Formula & Symmetry & Case & Theory & Remark & Surface energy γ [J/m²] \\
\hline
(001) KIr4Al3As surface & P4/nmm, No. 129 & - & r2SCAN+rVV10 & - & 0.2 \\
(100) Ba2InAs2F surface & P4_2/mcm, No. 132 & - & r2SCAN+rVV10 & may be polar & 0.9 \\
(100) Ca4GeTe2 surface & I-42d, No. 122 & - & r2SCAN+rVV10 & - & 0.7 \\
(1-10) TaW2Mo surface & P1, No. 1 & - & DFT-r2SCAN & - & 3.3 \\
(11-20) GdCd7Zn8AsTe7Se8 surface & R3m, No. 160 & - & DFT-r2SCAN & - & 0.4 \\
(31-1) La4YON4 surface & Cm, No. 8 & - & r2SCAN+rVV10 & - & 1.2 \\
(013) Mg5Sb4O15 surface & P1, No. 1 & - & DFT-r2SCAN & may be polar & 1.6 \\
V4N5 & I4/m & (100) surface & DFT-r2SCAN & - & 1.2 \\
warwickite-type MgInO(BO3) & - & (110) surface & r2SCAN+rVV10 & - & 1.1 \\
(10-11) InGaO3 II surface & - & - & DFT-r2SCAN & - & 1.4 \\
(001) Ca2BeSb2 surface & I-42d, No. 122 & - & DFT-r2SCAN & may be polar & 0.8 \\
(3-1-21) Cu(NO3)2 surface & R-3, No. 148 & - & r2SCAN+U+rVV10 & perhaps lowered by a distortion & 0.3 \\
(105) alpha-MoB surface & - & - & DFT-r2SCAN & - & 3.1 \\
(1-11) Ni17Ga6O26 surface & P1, No. 1 & - & r2SCAN+U & - & 1.5 \\
Gd8MnGa7O24 & P21/c & (10-1) surface & DFT-r2SCAN & - & 1.6 \\
(010) La2W2O9 surface & Pbcn, No. 60 & - & DFT-r2SCAN & - & 0.8 \\